{"formula": "low-density amorphous InGaZnO4 (4.75 g/cm³)", "case": "Ga atom (bonded to 4 O; 3.04 Å from the defect) at interstitial H (charge -1; as H on metal; nearest metals Ga at 1.6 Å, In at 2.3 Å, Zn at 2.7 Å, Ga at 3.0 Å and Ga at 3.0 Å)", "xc": "r2SCAN", "remark": "such values missed their lab check; a learned potential made the glass; usually not the lowest form at this charge; includes a lasting rearrangement of the glass", "⁷¹Ga quadrupolar coupling constant C_Q [MHz]": 9.6, "ηQ": 0.82}
{"formula": "glassy Ga2O3", "case": "Ga atom (bonded to 4 O at 1.83 to 1.89 Å), defect-free, quenched sample 1", "xc": "LAK on r2SCAN geometries", "remark": "such values missed their lab check; a learned potential made the glass", "⁷¹Ga quadrupolar coupling constant C_Q [MHz]": -7.9}